Simulation summary

GeSi2 [No. 8], neutral Ge-on-Si antisite defect (Ge_Si) (site 3 of 5), 36-atom cell, Ge-rich; MACE-MPA-0 (machine-learned potential); formation energy 0.06 eV
Ti2CoNiSi2 [No. 31], neutral missing Si atom (v_Si) (next to 1 Co, 3 Ni and 5 Ti), 24-atom cell, from the pure elements; PBEsol (remark: doubtful: it includes the strain energy of another functional's geometry); formation energy 3.99 eV
tantalum(IV) carbide [No. 156], neutral Ta self-interstitial (Ta_i), 30-atom cell, C-rich; PET-MAD-S 1.6 (machine-learned potential); formation energy 2.89 eV
ordered Mg0.2Zn0.8S0.8Se0.2 [No. 8], neutral missing S atom (v_S) (site 3 of 4), 30-atom cell, from the pure elements; SevenNet-0+D3(BJ) (machine-learned potential); formation energy 4.19 eV
NaMgAs [No. 129], neutral As self-interstitial (As_i), 48-atom cell, from the pure elements; PBEsol (remark: doubtful); formation energy 1.86 eV
ordered Sn0.25Ge0.5Si0.25O2 [No. 12], neutral missing O atom (v_O) (next to 2 Ge and 1 Si), 36-atom cell, from the pure elements; r²SCAN; formation energy 4.78 eV
Ge3Si [P63mc], neutral Si vacancy, 32-atom cell, Ge-rich; MACE-MPA-0 (machine-learned potential); formation energy 1.93 eV
Ba2ZrSnO6 [No. 225], neutral missing Ba atom (v_Ba), 40-atom cell, from the pure elements; MACE-MPA-0 (machine-learned potential); formation energy 7.47 eV
diantimony trisulfide [No. 166], neutral missing Sb atom (v_Sb), under +1.5% of biaxial strain in the (0001) plane, 35-atom cell, S-rich; LDA (remark: doubtful: it includes the strain energy of another functional's geometry); formation energy 1.32 eV
ordered In0.75Ga0.25P0.25As0.75 [No. 6], neutral missing As atom (v_As) (site 2 of 3), 32-atom cell, from the pure elements; PBE (remark: doubtful); formation energy 2.54 eV
Li6FeNiN4 [No. 23], neutral H in an interstitial position (H_i), 24-atom cell, from the pure elements; MACE-MPA-0 (machine-learned potential); formation energy 0.34 eV
ordered InP0.4As0.2Sb0.4 [No. 1], neutral As self-interstitial (As_i), 30-atom cell, from the pure elements; r²SCAN; formation energy 2.31 eV
ordered InAs0.5Sb0.5 [No. 166], neutral missing As atom (v_As), 28-atom cell, from the pure elements; MACE-MPA-0 (machine-learned potential); formation energy 0.32 eV
Pt3S2Se4 [No. 156], neutral missing S atom (v_S) (site 2 of 2), 36-atom cell, from the pure elements; r²SCAN (remark: doubtful: it includes the strain energy of another functional's geometry); formation energy 1.72 eV
barium tin tetrafluoride, neutral missing Ba atom (v_Ba) in a sheet, 24-atom cell, from the pure elements; PBEsol (remark: doubtful); formation energy 9.35 eV
GeIn2Te4, neutral missing In atom (v_In) in a sheet, 28-atom cell, from the pure elements; PBEsol; formation energy 2.03 eV
pyrite-type PtP2 [Pa-3], neutral Li interstitial, 24-atom cell, Pt-rich; PBEsol; formation energy 1.79 eV
ordered WS1.5Se0.5 [No. 156], neutral W-on-Se antisite defect (W_Se), 24-atom cell, from the pure elements; PBE (remark: doubtful: it includes the strain energy of another functional's geometry); formation energy 5.66 eV
ordered Mg0.5Zn0.5O [No. 166], neutral missing Mg atom (v_Mg), 28-atom cell, from the pure elements; PBEsol; formation energy 7.23 eV
Na3Li3Cl4I2 [No. 10], neutral missing Cl atom (v_Cl) (site 1 of 2), 24-atom cell, from the pure elements; PET-OMat-S+D3(BJ) (machine-learned potential); formation energy 4.94 eV
HfSi7C8 [No. 6], neutral Si-on-C antisite defect (Si_C) (site 2 of 8), 32-atom cell, from the pure elements; MACE-MPA-0 (machine-learned potential); formation energy 3.20 eV
Hf4C3N [No. 221], neutral missing Hf atom (v_Hf) (next to 4 C and 2 N), 32-atom cell, from the pure elements; LDA (remark: doubtful: it includes the strain energy of another functional's geometry); formation energy 7.61 eV
Na2LiSbO4 [No. 187], neutral Na-on-Li antisite defect (Na_Li), under -1% of biaxial strain in the (0001) plane (on the ordered crystal's own axes), 32-atom cell, from the pure elements; PBEsol; formation energy 0.82 eV
BiSbSe2Te, neutral missing Sb atom (v_Sb) in a sheet, 20-atom cell, from the pure elements; PBE (remark: doubtful: it includes the strain energy of another functional's geometry); formation energy 2.24 eV